DFT results

Q: What does HISS give for C_O point defect close to the interface of amorphous Al2O3 on amorphous InGaZn4O7 (1.9 Å into the a-InGaZn4O7 from interface 1) (remark: one site in one model; the glass itself may hold the carrier; includes a wider rearrangement of the stack; an unsure charge correction; the same calculation in HSE06 missed its lab check)?
A: The transition level above valence band of amorphous InGaZn4O7 (+6/-2) is 2.99 eV.